Simulation summary

Within MACE-MPA-0+D3(BJ) (machine-learned potential), the Cd_Cu⁰ defect in tetragonal TiCdCu₂S₄ in I4̄2m (supercell size: 32 atoms, reference: pure elements) is found to have an energy of formation of -0.35 eV.
Within SevenNet-l3i5 (machine-learned potential), the V_O⁰ defect (site 1 of 4) in monoclinic Y₂LiNaO₄ in P2₁ (supercell size: 32 atoms, reference: pure elements) is found to have an energy of formation of 7.30 eV.
The V_Al⁰ defect (site 2 of 2) in monoclinic Al₂In₃P₅ in Cm (supercell size: 30 atoms, reference: pure elements) was studied in PBE, where its energy of formation equals 4.75 eV.
The V_C⁰ defect in 3C-SiC (32-atom supercell, Si-rich conditions) was studied in PBEsol (remark: doubtful: the cell isn't fully relaxed), where its energy of formation equals 4.15 eV.
Within r2SCAN, the V_Si⁰ defect (site 3 of 7) in triclinic GeSi₇ in P1 (32-atom supercell, Ge-rich conditions) (remark: doubtful: it includes the strain energy of another functional's geometry) is found to have an energy of formation of 3.66 eV.
The V_W⁰ defect (site 2 of 3) in monoclinic MoWSi₄ in P2 (supercell size: 36 atoms, reference: pure elements) was studied in PET-MAD-S 1.6 (machine-learned potential), where its energy of formation equals 2.12 eV.
Within SevenNet-0 (machine-learned potential), the Agᵢ⁰ defect in rock-salt AgCl (32-atom supercell, Cl-rich conditions) is found to have an energy of formation of 1.67 eV.
Within vdW-DF, a neutral Sb-on-Pt antisite in half-Heusler MgPtSb in F-43m (24-atom cell, from the pure elements) (remark: doubtful: it includes the strain energy of another functional's geometry) is found to have an energy of formation of 3.00 eV.
Within r2SCAN, a neutral S vacancy in millerite (NiS) in R3m (30-atom cell, Ni-rich) (remark: doubtful: it includes the strain energy of another functional's geometry) is found to have an energy of formation of 0.85 eV.
Within r2SCAN, the V_O⁰ defect (3-fold site) in kyawthuite (BiSbO₄) (supercell size: 36 atoms, reference: pure elements) is found to have an energy of formation of 3.47 eV.
Within SevenNet-l3i5 (machine-learned potential), the V_In⁰ defect in hexagonal InAc₃ in P6₃/mmc (24-atom supercell, Ac-rich conditions) is found to have an energy of formation of 0.68 eV.
Within PET-OMat-S (machine-learned potential), the Sbᵢ⁰ defect in trigonal GeBiSb₃Te₇ in P3m1 (supercell size: 36 atoms, reference: pure elements) (remark: doubtful: it includes the strain energy of another functional's geometry) is found to have an energy of formation of 1.86 eV.